RPBE run on the Σ21 (4-21)[11-2] symmetric tilt grain boundary in CsCl-type NiAl (remark: not checked against measurements; the cut leaves faces that lie above the crystal's plain ones) finished: interfacial work of separation = 2.88 J/m²
DFT-r2SCAN run on Σ51 (117)[1-10] symmetric tilt grain boundary in diamond-cubic Si (remark: not checked against measurements; may depend on the cell's size) finished: interfacial work of separation = 2.38 J/m²